Computed values

formula  space group  system  functional  lattice constant a_avg expressed for the parent unit cell [Å]
Cu  Fm-3m  ordered alloy with hafnium at a site fraction x = 1/16 on the copper sublattice, Cu15Hf cell with Im-3m symmetry, no net charge  DFT (r2SCAN)  3.641